DFT results

Compound, Space group, System, Theory, Remark, Ideal strength under isotropic triaxial tension (first maximum of the Cauchy stress) [GPa], Average engineering linear strain at the stress maximum [%]
cubic GaSb, F-43m, under isotropic tensile stress, PBEsol, not checked against measurements, 7.81, 14